DFT results

Crystal & Space group & Case & Theory & ΔEf [eV] \\
\hline
TaNb38O40 & No. 75 & neutral O vacancy (V(O)), O-rich & r²SCAN & 0.7 \\